DFT results

- α-Al2O3 (R-3c), Ru on Al's site, charge 0, spin 1/2, about C3 symmetry, nucleus: O with 4 Al at 1.84 to 1.98 Å, 3.84 Å from the atom with the most spin, mean of 3 alike: HSE smallest-magnitude principal value of the ¹⁷O hyperfine tensor -0.81 MHz, ¹⁷O principal hyperfine coupling constant (middle by magnitude) -0.84 MHz, ¹⁷O A-tensor eigenvalue of largest magnitude -2.05 MHz, core contribution to the ¹⁷O Fermi contact term 0.16 MHz
- monoclinic hafnium oxide (#14), tantalum atom occupying a hafnium lattice site next to a sulfur atom occupying an oxygen lattice site (TaHf–SO), charge 0, spin 1/2, on the O site with 3 Hf at a mean 2.08 Å, about C1 symmetry, nucleus: O with 2 Hf at 2.06 to 2.08 Å and 1 Ta at 2.10 Å, 2.1 Å from the atom with the most spin: HSE smallest-magnitude principal value of the ¹⁷O hyperfine tensor -6.09 MHz, ¹⁷O principal hyperfine coupling constant (middle by magnitude) 6.15 MHz, ¹⁷O A-tensor eigenvalue of largest magnitude 7.75 MHz, core contribution to the ¹⁷O Fermi contact term 1.74 MHz
- HZO (#7), gold atom occupying a hafnium lattice site (AuHf), polar orthorhombic phase, Hf and Zr in alternate (001) planes, charge -2, spin 1/2, about C1 symmetry, nucleus: O with 1 Hf at 2.01 Å, 1 Zr at 2.10 Å and 1 Au at 2.16 Å, 2.16 Å from the atom with the most spin: HSE smallest-magnitude principal value of the ¹⁷O hyperfine tensor -52.2 MHz, ¹⁷O principal hyperfine coupling constant (middle by magnitude) -52.8 MHz, ¹⁷O A-tensor eigenvalue of largest magnitude -109 MHz, core contribution to the ¹⁷O Fermi contact term 15.1 MHz
- monoclinic zirconia, hydrogen interstitial defect next to a niobium atom occupying a zirconium lattice site (Hᵢ–Nb_Zr), charge +1, spin 1/2, about C1 symmetry, nucleus: O with 1 H at 1.93 Å, 1 Nb at 2.05 Å and 2 Zr at 2.10 to 2.16 Å, 2.05 Å from the atom with the most spin: HSE smallest-magnitude principal value of the ¹⁷O hyperfine tensor 5.38 MHz, ¹⁷O principal hyperfine coupling constant (middle by magnitude) -5.50 MHz, ¹⁷O A-tensor eigenvalue of largest magnitude 7.08 MHz, core contribution to the ¹⁷O Fermi contact term 1.20 MHz